| Crystal | Symmetry | Case | Theory | Seebeck coefficient at 900 K (doping 1e+18 per cm³) [μV/K] | Seebeck coefficient at 900 K (doping 1e+19 per cm³) [μV/K] | Seebeck coefficient at 900 K (doping 1e+20 per cm³) [μV/K] | Seebeck coefficient at 900 K (doping 1e+21 per cm³) [μV/K] |
|---|---|---|---|---|---|---|---|
| barium hexafluoroantimonate | P-1 | conduction-band electrons | HSE06 + SOC | -602 | -404 | -214 | -59 |